DFT results

DFT (r2SCAN) run on low-density amorphous InGaZnO4 (4.75 g/cm³), Zn atom (bonded to 4 O; 3.77 Å from the defect) at an O vacancy holding one H (charge -1; as H on metal; the missing O was bonded to 3 In; nearest metals In at 1.7 Å, In at 1.7 Å, In at 2.2 Å, Zn at 3.1 Å and Zn at 3.3 Å) (remark: not checked against measurements; a learned potential made the glass; it may ionize in a larger cell; metals trap two of the electrons, and in HSE06 such forms are almost never as stable as charge +1; without the cell's charged background, about 0.2 eV higher per unit of positive charge; with the core hole its sign may differ) finished: initial-state Zn 1s binding-energy shift (relative to its element's mean in the defect-free film) = 0.24 eV, initial-state Zn 1s binding-energy shift (relative to the same atom without the defect) = 0.11 eV
rev-vdW-DF2 run on β-Si3N4(0001) with 6.0 NH2 and 6.0 NH per nm², band of the twist of NH2 bonded to Hf and Si (mixed with the rock of NH2 bonded to Si; the higher in wavenumber of 2 such; one mode per cell) at the reacting site after the step N-H* + N-Hf(NH2)3* → (N)2Hf(NH2)2* + NH3 (earlier: HfCl4 binds at N-H and loses Cl as HCl, then NH3 replaces the grafted group's Cl with NH2, releasing HCl (three times)), 1.5 nm² cell (remark: such values missed their lab check in r2SCAN+rVV10; the product may have lower forms) finished: harmonic wavenumber = 951 cm-1
DFT (r2SCAN) run on intermetallic Ni3Sn4 (No. 12), Ni3Sn4-type structure, axes b < c < a, β = 105°, in shear on (001) along [010], other stresses relaxed finished: true shear stress (at 17% shear strain) = 9.11 GPa, true shear stress (at 17.5% shear strain) = 9.04 GPa, true shear stress (at 17.9% shear strain) = 8.80 GPa, true shear stress (at 18.4% shear strain) = 5.57 GPa, true shear stress (at 19.2% shear strain) = 3.67 GPa, true shear stress (at 21% shear strain) = 2.67 GPa
ωB97M-V without VV10//ωB97X-D3(BJ) run on gaseous MoO2H(iPr-amd), name: (N,N'-diisopropylacetamidinato)hydridodioxomolybdenum finished: dipole moment = 6.92 D
DFT (r2SCAN) run on amorphous Ga-Zn oxide (Ga:Zn = 1:1), O atom (bonded to 2 Ga and 1 Zn; 3.11 Å from the defect) at an O vacancy (charge +2; the missing O was bonded to 2 Ga and 2 Zn; nearest metals Ga at 2.2 Å, Zn at 2.4 Å, Zn at 2.5 Å, Ga at 2.6 Å and Ga at 3.2 Å) (remark: not checked against measurements; a learned potential made the glass; without the cell's charged background, about 0.2 eV higher per unit of positive charge; with the core hole its sign may differ) finished: initial-state O 1s binding-energy shift (relative to its element's mean in the defect-free film) = 0.40 eV, initial-state O 1s binding-energy shift (relative to the same atom without the defect) = 0.38 eV
hybrid DFT (HSE06) run on gallium nitride GaN, iron atom occupying a gallium lattice site complexed with a lithium atom occupying a gallium lattice site, charge 0, spin 5/2, about C1 symmetry, nucleus: Li with 4 N at 1.93 to 2.30 Å, part of the defect, 3.17 Å from the atom with the most spin (remark: the ground state is unsure; may be spin-contaminated) finished: isotropic ⁷Li hyperfine coupling a = -0.48 MHz, axial ⁷Li hyperfine coupling b (A∥ = a + 2b) = -0.74 MHz, net spin on the atom (in its Voronoi cell) = 0.014 electrons, net p spin on the atom (in its PAW sphere) = 0.001 electrons
TASK on r2SCAN geometries run on cubic SrTiO3 (Pm-3m) with Sb on 6.25% of the Ti sites (1.0×10²¹ cm⁻³), periodic array of neutral dopants, at the undoped r2SCAN lattice, no spin-orbit coupling (remark: not checked against measurements; forms that distort the whole host were lower) finished: Fermi level above the conduction band edge = 0.142 eV
PBEsol on HSE06 geometries run on hafnon (HfSiO4), nitrogen atom occupying an oxygen lattice site complexed with an yttrium atom occupying a hafnium lattice site, charge 0, spin 1, about Cs symmetry finished: net spin on all the Hf atoms = -0.01 electrons, net spin on all the N atoms = 1.51 electrons, net spin on all the O atoms = 0.48 electrons, net spin on all the Si atoms = 0.00 electrons, net spin on all the Y atoms = 0.01 electrons